Simulation summary

Within MACE-MPA-0 (machine-learned potential), Sc₃ZnS (space group Cmcm, No. 63) (remark: without LO-TO splitting) is found to have a highest-frequency Γ mode without LO–TO splitting of 350 cm⁻¹. Within optB88-vdW, LiTiRhPb (space group F4̄3m, No. 216) (remark: without LO-TO splitting) is found to have a highest-frequency Γ mode without LO–TO splitting of 363 cm⁻¹. Ta4Mn (space group I4/m) was studied in HISS (remark: without LO-TO splitting), where its highest-frequency Γ mode without LO–TO splitting equals 275 cm⁻¹. Hf₆PdSn (space group P3, No. 143) was studied in PET-OMAD-S (machine-learned potential) (remark: without LO-TO splitting), where its highest-frequency Γ mode without LO–TO splitting equals 190 cm⁻¹. MnFePt4Ga2 (space group P4/mmm) was studied in MACE-MPA-0 (machine-learned potential) (remark: without LO-TO splitting), where its highest-frequency Γ mode without LO–TO splitting equals 226 cm⁻¹. Within DFT-PBEsol, AlB₄N₅ (space group I4̄m2, No. 119) (remark: without LO-TO splitting) is found to have a highest-frequency Γ mode without LO–TO splitting of 1189 cm⁻¹. Within DFT-HSE06, CaRh₃Si₂ (space group P6/mmm, No. 191) (remark: without LO-TO splitting) is found to have a highest-frequency Γ mode without LO–TO splitting of 422 cm⁻¹. Within SevenNet-l3i5 (machine-learned potential), Gd₄PtHg₂Ga (space group Pmmm, No. 47) (uniaxial ε_[010] = -2.25%, ε_⊥ = 0) (remark: without LO-TO splitting) is found to have a highest-frequency Γ mode without LO–TO splitting of 135 cm⁻¹. Within rVV10, C₁₀H₈Cl₂F₂N₂Pt (space group P1̄, No. 2) (at p = 0.5 GPa) (remark: without LO-TO splitting) is found to have a highest-frequency Γ mode without LO–TO splitting of 3162 cm⁻¹. Within DFT-PBEsol, Mn₃Pt₁₂Cu (space group P4/mmm, No. 123) (remark: without LO-TO splitting) is found to have a highest-frequency Γ mode without LO–TO splitting of 224 cm⁻¹. BaLaTi₂O₆ (space group P4/mmm, No. 123) was studied in SevenNet-l3i5 (machine-learned potential) (remark: without LO-TO splitting), where its highest-frequency Γ mode without LO–TO splitting equals 574 cm⁻¹. Sr₂Pt₄AgBi₃ (space group P4̄m2, No. 115) was studied in PET-MAD-S 1.6 (machine-learned potential) (remark: doubtful: it relaxed to a cell whose proportions differ from the given one's by over 8%; without LO-TO splitting), where its highest-frequency Γ mode without LO–TO splitting equals 155 cm⁻¹.